{"formula": "NbC", "sg": "Fm-3m", "case": "interstitial F atom, another low site, F takes a site of C and pushes that atom out, F next to 6 Nb and 4 C, host C displaced off the lattice sites, 0.42 Å from the nearest ideal C site", "xc": "r²SCAN", "partial charge on fluorine from Bader analysis [e]": -0.88, "V_Bader(F) [Å^3]": 9.5}
{"formula": "fluorinated m-HfO2(-111) at a coverage of 18.3 F atoms nm⁻²", "case": "surface F atom (bonded to 3 Hf; 3.6 Å below the adsorbate-free surface's top heavy atom; one of 2 alike) beside intact adsorbed HfI4, coverage 0.76 per nm²", "xc": "r2SCAN on r2SCAN+rVV10 geometries", "remark": "the surface is metastable, as it has a lower form; at best metastable, as a reacted form is lower; a bond of the surface opens", "ground-state Bader charge of F [e]": -0.78, "F Bader charge (core-hole state, incl. hole charge) [e]": -0.06, "full span of initial-state F 1s XPS shifts within the set of like atoms (highest − lowest) [eV]": 0.34}
{"formula": "pristine (001) facet of C54-type TiSi2", "case": "F atom (in F4Ta; bonded to Ta, and to Ti of the surface; one of 2 alike) of reacted TaF5 (split into F4Ta (on Si and Ti) and F (on Ti)), coverage 0.64 per nm²", "xc": "r2SCAN on r2SCAN+rVV10 geometries", "remark": "the thin slab distorts; the surface is metastable, as it has a lower form; other products may be lower", "ground-state Bader charge of F [e]": -0.73, "F Bader charge (core-hole state, incl. hole charge) [e]": -0.03, "change in adsorbate Bader electron population from the ground state to the core-hole state (overestimates electron transfer)": 0.60}
{"formula": "V2N", "sg": "P-31m", "case": "diffusion of interstitial F, at the highest saddle for diffusion in three dimensions, F next to 5 V and 3 N", "xc": "r²SCAN", "partial charge on fluorine from Bader analysis [e]": -0.79, "V_Bader(F) [Å^3]": 7.5}
{"formula": "VC", "sg": "Fm-3m", "case": "diffusion of interstitial F, at rest F takes a site of C and pushes that atom out, at the highest saddle for diffusion in three dimensions, F next to 2 V, host C displaced off the lattice sites", "xc": "r²SCAN", "remark": "run without spin, though r2SCAN would give the crystal moments", "partial charge on fluorine from Bader analysis [e]": -0.81, "V_Bader(F) [Å^3]": 9.0}
{"formula": "adsorbate-free Cu(100)", "case": "F atom (bonded to 2 Cu of the surface; one of 2 alike) of reacted XeF2 (split into Xe (on Cu) and 2 × F (on Cu)), coverage 0.99 per nm²", "xc": "r2SCAN on r2SCAN+rVV10 geometries", "remark": "other products may be lower", "ground-state Bader charge of F [e]": -0.70, "F Bader charge (core-hole state, incl. hole charge) [e]": -0.04, "change in adsorbate Bader electron population from the ground state to the core-hole state (overestimates electron transfer)": 0.38}
{"formula": "β-Si3N4(0001) with 6.0 F and 6.0 NH per nm²", "case": "surface F atom (bonded to Al of the adsorbate; accepting an H bond from N; 1.5 Å above the adsorbate-free surface's top heavy atom) beside reacted AlEt3 (split into C4H10AlF (with F from the slab, on F) and C2H5 (on Si)), coverage 0.67 per nm²", "xc": "r2SCAN on r2SCAN+rVV10 geometries", "remark": "other products may be lower", "ground-state Bader charge of F [e]": -0.86, "F Bader charge (core-hole state, incl. hole charge) [e]": -0.02}
{"formula": "beta-Ga2O3", "case": "O-site F neighboring Ga-site In, charge +1, on the Ga site with 6 O at 1.94 to 2.07 Å and the O site with 3 Ga at 1.84 to 1.94 Å, atom: F with 2 Ga at 1.93 to 2.19 Å and 1 In at 2.23 Å, part of the defect", "xc": "r²SCAN", "ground-state Bader charge of F [e]": -0.79}